Computed values

ion-pair production in the gas phase (e + AlOF → AlF⁺ + O⁻ + e) by CCSD(T)//ωB97X-D3(BJ) (remark: not checked against measurements) → thermochemical reaction threshold ΔE(0 K) 12.42 eV
amorphous indium gallium zinc oxide with an atomic ratio of In:Ga:Zn = 3:1:2, O atom (bonded to 2 In and 1 Ga; 3.48 Å from the defect) at an O vacancy holding one H (charge -1; as H on metal; the missing O was bonded to 2 In and 1 Ga; nearest metals Ga at 1.8 Å, In at 2.2 Å, In at 2.4 Å, Ga at 3.4 Å and Zn at 3.5 Å) by LAK on r2SCAN geometries (remark: such values missed their lab check; a learned potential made the glass; it may ionize in a larger cell; metals trap two of the electrons, and in HSE06 such forms are almost never as stable as charge +1; the sign means little, as η is near 1) → C_Q(¹⁷O) 4.72 MHz
CH3N(CH3)CH2C(CH3)O* ⟶ CH3N(CH3)CH2C(CH2)O* + H* at the Ni-terminated (100) facet of δ-phase Ni2Si (lattice constants b < a < c) by rev-vdW-DF2 (remark: not checked against measurements) → surface reaction energy ΔE, each adsorbate in its own cell -0.14 eV
InP, phosphorus self-interstitial, charge +2, spin 1/2, about C3v symmetry, nucleus: P with 4 In at 2.50 to 2.57 Å, 4.93 Å from the atom with the most spin, mean of 3 alike by r2SCAN on HSE06 geometries (remark: this charge is never the stable one; the isotropic part lacks core polarization) → ³¹P Fermi contact hyperfine constant 22.5 MHz, ³¹P anisotropic hyperfine coupling constant b (A∥ = a + 2b) 3.70 MHz
amorphous InGaZnO4 of low density (5.24 g/cm³), Zn atom (bonded to 4 O; 3.51 Å from the defect) at interstitial H (charge -1; as H on metal; nearest metals Zn at 1.6 Å, Zn at 2.6 Å, Ga at 2.7 Å, Zn at 3.1 Å and In at 3.1 Å) by r²SCAN (remark: such values missed their lab check; a learned potential made the glass; usually not the lowest form at this charge) → ⁶⁷Zn C_Q 25.4 MHz, asymmetry parameter of the nuclear quadrupole interaction 0.71
one extra H2O molecule (intact or dissociated into two OH groups) in amorphous In-Ga-Zn-O (In:Ga:Zn = 10:1:1) by HISS (remark: a learned potential made the glass; not checked against measurements, and a related check on crystals missed) → standard deviation over sites beside voids of the energy as two hydroxyls less that as the whole molecule 0.46 eV
amorphous Si3N4 with 4.3×10¹⁴ cm⁻² NH2 and 4.3×10¹⁴ cm⁻² NH, reaction N-H* + MoCl5 → N-MoCl4* + HCl at a full inhibitor layer of acetylacetone (enol) (bound by Hacac + NH2* → C5H7O2* + NH3; 3.4 per nm²), 1.16 nm² surface unit cell by r2SCAN+rVV10 (remark: not checked against measurements; from a constrained structure, not a true saddle; its edge-sharing tetrahedra may be unusually reactive; one patch of a glass that a learned potential made; the slab has a lower form) → transition-state level, with the zero of energy at the separated reactants 4.79 eV, barrier height measured from the adsorbed state 6.28 eV, transition-state energy difference between the inhibited and uninhibited surfaces (inhibited − uninhibited, each at its best site) 5.78 eV
Si• with Ge, O and Si back bonds near the interface of HfO2/SiO2 on Si0.75Ge0.25(001) coherently strained to Si, 0.6 Å into the Si0.75Ge0.25 from interface 1, the upper (001) face of Si0.75Ge0.25 against SiO2, total charge 0, reaction: Si-H + NH3 → Si-NH2 + H2 by HSE (remark: one path at one site in one model; an end point may not be fully relaxed; more than one step, with one saddle converged; not checked against measurements) → transition-state energy relative to the isolated neutral passivated site and gas-phase NH3 2.07 eV
gaseous iPrOH, name: isopropanol by CCSD(T)//ωB97X-D3(BJ) → vertical IE 10.58 eV, IP_ad 10.03 eV
hexagonal La2O3 [P-3m1, trigonal], phosphorus replacing lanthanum by r2SCAN with HSE06 band edges (remark: r2SCAN misplaces the host's 4f levels; the host's gap may be too narrow) → transition level ε(2+/0) measured from the VBM 3.70 eV, transition level ε(2+/0) measured down from the CBM 1.58 eV
ZnCl2 + H2O2 → Zn(OOH)Cl + HCl (gas-phase protonolysis) by ωB97X-D3(BJ) → reaction entropy ΔSr (298 K, 1 bar) 12.0 J/(mol K), ΣZPE(products) − ΣZPE(reactants) -11.8 kJ/mol
clean W(110), reaction Hf(MeCp)2Me(OMe) → C14H19HfO* + H* (by C-H scission; Hf(MeCp)2Me(OMe) = methoxo(methyl)bis(methylcyclopentadienyl)hafnium) at a full inhibitor layer of ethanol (bound by EtOH → C2H5O* + ½ H2; 6.7 per nm²), 1.48 nm² surface unit cell by rev-vdW-DF2//r2SCAN+rVV10 (remark: not checked against measurements; a product has no bond to the surface, and might desorb; the inhibitors move aside, over an unknown barrier) → reaction energy from the separated reactants to the adsorbed products 0.86 eV